{"formula": "Ga4Sb3P", "sg": "P-43m", "xc": "r²SCAN", "remark": "doubtful: it includes the strain energy of another functional's geometry", "mixing energy relative to GaP and GaSb in the F-43m structure [meV/atom]": 53.85}